| Compound | System | Theory | Remark | Result |
|---|---|---|---|---|
| hydroxyl-covered monoclinic HfO$_{2}$(001) with a bridging OH density of 7.6 × 10¹⁴ cm⁻² | surface Hf atom (bonded to 6 O, and to O of the adsorbate; 1.0 Å below the adsorbate-free surface's top heavy atom) beside the adsorbed product of the step O-H* + O-MoO2Cl* → (O)2MoO2* + HCl (earlier: MoO2Cl2 binds at O-H and loses Cl as HCl), at a coverage of 0.95/nm² | HSE06 ΔSCF on r2SCAN+rVV10 geometries | its lab check passed, but had no case like this; its calibration, in a metal, may not carry over; the product may have lower forms; less sure for a transition metal in a compound | core-level Hf 4f7/2 binding energy (from the vacuum level of the adsorbate-free surface, calibrated to one measured line) 21.37 eV |
| the intermediate in the aqueous oxidation of the Ge-Ge bond of Ge(OGeH3)3-GeH3 (a cluster model of germanium under its native oxide) by peracetic acid | 3 further explicit waters, etchant at 1 mol/L, multistep oxidation; at this point: adduct | B3LYP-D4/C-PCM | - | Ge-Ge distance (bond to the leaving group) 2.437 Å |